Calculated properties

When orthorhombic Cs₂ZrO₃ in Cmcm (gap: HSE06, wavelength: 589, thickness: 500) is calculated with r2SCAN with independent particles and HSE06's gap, the polarization anisotropy of the absorption onset is 0.62 eV, the linear absorption coefficient at a wavelength of 589 nm is 0.00 per μm, the maximum theoretical power conversion efficiency (PCE) of a solar absorber layer 500 nm thick is 0.0 %, the independent-particle electronic dielectric constant is 3.31 and the Abbe number is 41.6.
When rhombohedral CdGaSbTe in R3m (gap: HSE06, wavelength: 589, thickness: 500) is calculated with r2SCAN with independent particles and HSE06's gap, the polarization anisotropy of the absorption onset is 0.26 eV, the linear absorption coefficient at a wavelength of 589 nm is 10.98 per μm, the maximum theoretical power conversion efficiency (PCE) of a solar absorber layer 500 nm thick is 17.4 % and the independent-particle electronic dielectric constant is 11.26.
We ran r2SCAN with independent particles and HSE06's gap on Sr2B2O5 in P21/c (gap: HSE06, wavelength: 589, thickness: 500) and found that its polarization anisotropy of the absorption onset is 0.80 eV, its linear absorption coefficient at a wavelength of 589 nm is 0.00 per μm, its maximum theoretical power conversion efficiency (PCE) of a solar absorber layer 500 nm thick is 0.0 %, its independent-particle electronic dielectric constant is 2.68 and its Abbe number is 65.8.
When Ba2TiOF6 in Cc (gap: own, wavelength: 589, thickness: 500) is calculated with r2SCAN with independent particles and HSE06's gap, the polarization anisotropy of the absorption onset is 0.13 eV, the linear absorption coefficient at a wavelength of 589 nm is 0.00 per μm, the maximum theoretical power conversion efficiency (PCE) of a solar absorber layer 500 nm thick is 0.0 %, the independent-particle electronic dielectric constant is 2.67 and the Abbe number is 51.0.
When tetragonal Cd₄BeTe₅ in I-4 is calculated with r2SCAN with independent particles and G0W0's gap, the polarization anisotropy of the absorption onset is 0.02 eV, the independent-particle electronic dielectric constant is 6.88 and the linear absorption coefficient at a wavelength of 589 nm is 0.00 per μm.
We ran r2SCAN+U with independent particles and HSE06's gap on inverse spinel NiFe2O4 in Imma (gap: HSE06, wavelength: 589, thickness: 500) and found that its polarization anisotropy of the absorption onset is 0.06 eV, its linear absorption coefficient at a wavelength of 589 nm is 0.00 per μm, its maximum theoretical power conversion efficiency (PCE) of a solar absorber layer 500 nm thick is 2.5 %, its independent-particle electronic dielectric constant is 5.10 and its Abbe number is 11.9. Experiment gives NiFe2O4 (spinel, Fd-3m) an electronic permittivity of 7 (at 5000 nm, real part at about 5 um, above lattice modes, infrared optical constants).
When rhombohedral Li₇TaO₆ in R3 (gap: HSE06, wavelength: 589, thickness: 500) is calculated with r2SCAN with independent particles and HSE06's gap, the polarization anisotropy of the absorption onset is 0.01 eV, the linear absorption coefficient at a wavelength of 589 nm is 0.00 per μm, the maximum theoretical power conversion efficiency (PCE) of a solar absorber layer 500 nm thick is 0.0 %, the independent-particle electronic dielectric constant is 3.19 and the Abbe number is 41.1.
We ran r2SCAN with independent particles and HSE06's gap on hexagonal MoTe₂ in P6₃/mmc and found that its polarization anisotropy of the absorption onset is 0.16 eV, its independent-particle electronic dielectric constant is 16.72, its maximum theoretical power conversion efficiency (PCE) of a solar absorber layer 500 nm thick is 17.0 % and its linear absorption coefficient at a wavelength of 589 nm is 31.40 per μm. As measured, it has an electronic permittivity of 8.4 (2H, along c, 77 K, derived from reflectance at 1.6 um, liquid-nitrogen temperature).
When monoclinic Al₂Si₂O₇ in C2/c (gap: G0W0, wavelength: 308, thickness: 500) is calculated with r2SCAN with independent particles and G0W0's gap, the polarization anisotropy of the absorption onset is 0.32 eV, the linear absorption coefficient at a wavelength of 308 nm is 0.00 per μm, the maximum theoretical power conversion efficiency (PCE) of a solar absorber layer 500 nm thick is 0.0 %, the independent-particle electronic dielectric constant is 2.44 and the Abbe number is 113.6.
When V9O17 in P-1 is calculated with r2SCAN+U with independent particles and r2SCAN+U's gap, the polarization anisotropy of the absorption onset is 0.03 eV, the independent-particle electronic dielectric constant is 14.55, the linear absorption coefficient at a wavelength of 589 nm is 10.55 per μm and the maximum theoretical power conversion efficiency (PCE) of a solar absorber layer 50 nm thick is 0.0 %.
When chalcopyrite CuGaTe₂ in I-42d is calculated with r2SCAN+rVV10 with independent particles and HSE06's gap, the polarization anisotropy of the absorption onset is 0.03 eV, the independent-particle electronic dielectric constant is 10.15, the maximum theoretical power conversion efficiency (PCE) of a solar absorber layer 500 nm thick is 30.7 % and the linear absorption coefficient at a wavelength of 589 nm is 7.44 per μm. Experiment gives it an electronic permittivity of 8 (298 K, from refractive index squared).
We ran r2SCAN with independent particles and HSE06's gap on Te2Se in P63mc and found that its polarization anisotropy of the absorption onset is 0.10 eV, its independent-particle electronic dielectric constant is 37.98, its maximum theoretical power conversion efficiency (PCE) of a solar absorber layer 500 nm thick is 17.2 % and its linear absorption coefficient at a wavelength of 589 nm is 124.08 per μm.
When orthorhombic SnVO₄ in Cmmm is calculated with r2SCAN+U with independent particles and r2SCAN+U's gap, the polarization anisotropy of the absorption onset is 0.18 eV, the independent-particle electronic dielectric constant is 6.10, the linear absorption coefficient at a wavelength of 589 nm is 1.34 per μm and the maximum theoretical power conversion efficiency (PCE) of a solar absorber layer 50 nm thick is 6.8 %.
We ran r2SCAN with independent particles and HSE06's gap on orthorhombic K₂CuNbSe₄ in Fddd (gap: HSE06, wavelength: 589, thickness: 500) and found that its polarization anisotropy of the absorption onset is 0.15 eV, its linear absorption coefficient at a wavelength of 589 nm is 0.00 per μm, its maximum theoretical power conversion efficiency (PCE) of a solar absorber layer 500 nm thick is 6.3 % and its independent-particle electronic dielectric constant is 5.45.
When SrCd2P2 in P-3m1 is calculated with r2SCAN with independent particles and HSE06's gap, the polarization anisotropy of the absorption onset is 0.09 eV and the independent-particle electronic dielectric constant is 9.43.
We ran r2SCAN+rVV10 with independent particles and r2SCAN+rVV10's gap on rhombohedral MgIn₂N₂ in R-3m (gap: own, wavelength: 276, thickness: 500) and found that its polarization anisotropy of the absorption onset is 0.35 eV, its linear absorption coefficient at a wavelength of 276 nm is 95.67 per μm, its maximum theoretical power conversion efficiency (PCE) of a solar absorber layer 500 nm thick is 17.6 % and its independent-particle electronic dielectric constant is 9.34.
We ran r2SCAN with independent particles and HSE06's gap on cubic perovskite BaZrO₃ (gap: HSE06, wavelength: 589, thickness: 500) and found that its polarization anisotropy of the absorption onset is 0.00 eV, its linear absorption coefficient at a wavelength of 589 nm is 0.00 per μm, its maximum theoretical power conversion efficiency (PCE) of a solar absorber layer 500 nm thick is 0.0 %, its independent-particle electronic dielectric constant is 4.14 and its Abbe number is 36.5. Experiment gives BaZrO3 (Pm-3m) an electronic permittivity of 4.
We ran r2SCAN with independent particles and HSE06's gap on tetragonal AuInSe₂ in I-42m (gap: HSE06, wavelength: 248, thickness: 500) and found that its polarization anisotropy of the absorption onset is 0.20 eV, its linear absorption coefficient at a wavelength of 248 nm is 98.72 per μm, its maximum theoretical power conversion efficiency (PCE) of a solar absorber layer 500 nm thick is 6.3 % and its independent-particle electronic dielectric constant is 7.09.
When Nd2EuS4 in I-42d is calculated with r2SCAN with independent particles and HSE06's gap, the polarization anisotropy of the absorption onset is 0.11 eV, the independent-particle electronic dielectric constant is 7.40, the maximum theoretical power conversion efficiency (PCE) of a solar absorber layer 500 nm thick is 27.6 % and the linear absorption coefficient at a wavelength of 589 nm is 12.87 per μm.
When tetragonal YAgTe₂ in P-42₁m is calculated with r2SCAN+rVV10 with independent particles and HSE06's gap, the polarization anisotropy of the absorption onset is 0.27 eV, the independent-particle electronic dielectric constant is 9.29 and the linear absorption coefficient at a wavelength of 589 nm is 2.49 per μm.
When monoclinic SrYScTe₄ in P2/m is calculated with r2SCAN with independent particles and HSE06's gap, the polarization anisotropy of the absorption onset is 0.41 eV, the independent-particle electronic dielectric constant is 7.60, the maximum theoretical power conversion efficiency (PCE) of a solar absorber layer 500 nm thick is 13.0 % and the linear absorption coefficient at a wavelength of 589 nm is 4.19 per μm.
When BeZnSi2P4 in I-4 is calculated with r2SCAN+rVV10 with independent particles and HSE06's gap, the polarization anisotropy of the absorption onset is 0.01 eV, the independent-particle electronic dielectric constant is 8.86, the maximum theoretical power conversion efficiency (PCE) of a solar absorber layer 500 nm thick is 6.8 % and the linear absorption coefficient at a wavelength of 589 nm is 0.08 per μm.
When orthorhombic ScMoO₄ in Pbcn is calculated with r2SCAN+U with independent particles and r2SCAN+U's gap, the polarization anisotropy of the absorption onset is 0.34 eV, the independent-particle electronic dielectric constant is 6.74, the linear absorption coefficient at a wavelength of 589 nm is 10.70 per μm and the maximum theoretical power conversion efficiency (PCE) of a solar absorber layer 50 nm thick is 13.5 %.
We ran r2SCAN with independent particles and HSE06's gap on SiSe2 in Fdd2 (gap: HSE06, wavelength: 589, thickness: 500) and found that its polarization anisotropy of the absorption onset is 0.04 eV, its linear absorption coefficient at a wavelength of 589 nm is 0.00 per μm, its maximum theoretical power conversion efficiency (PCE) of a solar absorber layer 500 nm thick is 2.0 %, its independent-particle electronic dielectric constant is 5.84 and its Abbe number is 14.0.
When monoclinic InAlTe₃ in Cc is calculated with r2SCAN+rVV10 with independent particles and HSE06's gap, the polarization anisotropy of the absorption onset is 0.27 eV, the independent-particle electronic dielectric constant is 8.27 and the linear absorption coefficient at a wavelength of 589 nm is 5.18 per μm.
When rhombohedral Bi₂SeS₂ in R-3m is calculated with r2SCAN with independent particles and HSE06's gap, the polarization anisotropy of the absorption onset is 0.07 eV, the independent-particle electronic dielectric constant is 11.59, the maximum theoretical power conversion efficiency (PCE) of a solar absorber layer 500 nm thick is 15.4 % and the linear absorption coefficient at a wavelength of 589 nm is 0.57 per μm.
We ran r2SCAN with independent particles and r2SCAN's gap on trigonal Pb₂(BO₃)Br in P321 (gap: own, wavelength: 589, thickness: 500) and found that its polarization anisotropy of the absorption onset is 0.36 eV, its linear absorption coefficient at a wavelength of 589 nm is 0.00 per μm, its maximum theoretical power conversion efficiency (PCE) of a solar absorber layer 500 nm thick is 0.2 %, its independent-particle electronic dielectric constant is 4.25 and its Abbe number is 16.0.
We ran r2SCAN with independent particles and HSE06's gap on CuHgInTe3 in Cm and found that its polarization anisotropy of the absorption onset is 0.15 eV, its independent-particle electronic dielectric constant is 10.80, its maximum theoretical power conversion efficiency (PCE) of a solar absorber layer 500 nm thick is 21.6 % and its linear absorption coefficient at a wavelength of 589 nm is 15.83 per μm.
When orthorhombic YInN₂ in Pna2₁ is calculated with r2SCAN with independent particles and HSE06's gap, the polarization anisotropy of the absorption onset is 0.50 eV, the independent-particle electronic dielectric constant is 5.74, the maximum theoretical power conversion efficiency (PCE) of a solar absorber layer 500 nm thick is 7.1 % and the linear absorption coefficient at a wavelength of 589 nm is 0.00 per μm.
We ran r2SCAN+U with independent particles and r2SCAN+U's gap on monoclinic V₃O₇ in C2/c (gap: own, wavelength: 589, thickness: 200) and found that its polarization anisotropy of the absorption onset is 1.04 eV, its linear absorption coefficient at a wavelength of 589 nm is 0.61 per μm, its maximum theoretical power conversion efficiency (PCE) of a solar absorber layer 200 nm thick is 7.9 % and its independent-particle electronic dielectric constant is 6.09.